DFT results

DFT (r2SCAN) gives the (20-1) surface plane of monoclinic Mn3PdP4 (P21/m) an E_vac − E_F of 5.0 eV.